{"formula": "amorphous In-Ga-Zn oxide (In:Ga:Zn = 1:3:6)", "case": "O atom (neighbours Zn at 1.88 Å (which has 3 O), Ga at 1.94 Å (4 O), Zn at 2.04 Å (4 O), Zn at 2.22 Å (4 O); 2.75 Å from the defect) at an O vacancy (charge +2; the missing O was bonded to 4 Zn; nearest metals Zn at 2.1 Å, Zn at 2.6 Å, Zn at 2.8 Å, Zn at 2.9 Å and Ga at 3.5 Å), 1 eV broadening, energy scale calibrated to ZnO's measured peak", "xc": "r²SCAN with half a core hole", "remark": "not checked against measurements; a learned potential made the glass", "peak cross-section of the O K-edge absorption (1st of 3 peaks) [Mb]": 1.18, "peak cross-section of the O K-edge absorption (2nd of 3 peaks) [Mb]": 1.19, "peak cross-section of the O K-edge absorption (3rd of 3 peaks) [Mb]": 0.61}
{"formula": "ferroelectric Pca2_1 Hf0.5Zr0.5O2(001) film sandwiched between Mo(110) electrodes under short-circuit conditions", "case": "8 cation planes thick, ordered alloy, bcc Mo strained to fit the film, abrupt single-domain model, polarization counted from cubic fluorite, with 1 O removed for each outermost cation at its top interface, at the top electrode", "xc": "LDA on r²SCAN+rVV10 geometries", "remark": "the same calculation in r2SCAN+rVV10 missed its lab check; includes any change in the interface's bonding", "change in the electron barrier on polarization switching (pointing away from the electrode minus toward it) [eV]": 0.70}